DFT results

| formula | space group | system | theory | remark | V/N [Å³/atom] |
|---|---|---|---|---|---|
| Lu2AuAlSe5 | P3m1, trigonal | - | rev-vdW-DF2 | - | 23.7 |
| Mn3SnC | Pm-3m | +2% biaxial strain in the (001) plane | PET-OMat-S (machine-learned potential) | - | 12.2 |
| Y6CoBr10 | P-1 | -1% uniaxial strain along [100] | PBEsol | doubtful: the cells may differ in a second way, such as a distortion that only some of them made, so their differences needn't come from the stated change | 29.7 |
| CaTi2Sn2 | P4/nmm, tetragonal | - | PBEsol | - | 23.9 |
| LuGaO3 | P63/mmc, hexagonal | - | SevenNet-l3i5 (machine-learned potential) | - | 12.1 |
| ordered Sc0.5Ga0.5N | R-3m, rhombohedral | +1% equibiaxial strain in (0001) | PBE | - | 10.8 |
| SrMg2SnH8 | P-3m1, trigonal | - | LDA | - | 15.3 |
| TiSiO4 (titanium orthosilicate) | C2, monoclinic | under uniaxial strain of +1.5% in the [001] direction | revPBE | - | 18.4 |
| VNbSi2 | R-3m, rhombohedral | - | PET-OMat-S (machine-learned potential) | - | 15.9 |
| ordered Cd0.25Zn0.75O | P3m1, trigonal | - | PBE | - | 13.4 |
| ordered In0.375Al0.625N | P3m1, trigonal | - | PBEsol | - | 12.3 |
| RhCoCu4Al6 | P2/m, monoclinic | - | PBEsol | - | 13.5 |
| zinc blende Si0.5Ge0.5 | - | - | LAK | - | 22.1 |
| ScKO2 | P63/mmc, hexagonal | at 1.5 GPa | PBEsol | - | 15.3 |
| EuSrO2 | P2/m, monoclinic | under uniaxial strain of +1.2% in the [001] direction | PET-OMat-S (machine-learned potential) | - | 17.1 |
| MgAgZnSb | F-43m, cubic | - | PBEsol | - | 19.8 |